Gd-doped wurtzite GaN with Gd on 33.3% of cation sites, (0001)-oriented film at +2% epitaxial strain, biaxial, one Ga32Gd16N48 special quasirandom structure, uniform switching through the hexagonal layered (h-BN-type) phase by LDA => c-axis spontaneous polarization, half the polarization change on switching 98.9 μC cm⁻²
noncentrosymmetric orthorhombic Pca2₁ polymorph of ZrO2, (101) film, ε_biax = +1%, homogeneous ferroelectric switching, layer-swapping path (polar to spacer, spacer to polar) by LDA (remark: not checked against measurements) => c-axis spontaneous polarization, half the polarization change on switching 53.8 μC cm⁻²
wurtzite Al0.67Sc0.33N in which Zn replaces 2.08% of the cations and O replaces 2.08% of the anions, σ = 0, Al31Sc16ZnN47O SQS (one configuration), homogeneous P reversal, wurtzite → h-BN-like → inverted wurtzite by LDA => c-axis spontaneous polarization, half the polarization change on switching 105.6 μC cm⁻²
wurtzite ZnS, stress-free, uniform polarization reversal through the layered hexagonal structure by PBEsol => c-axis spontaneous polarization, half the polarization change on switching 64.4 μC cm⁻²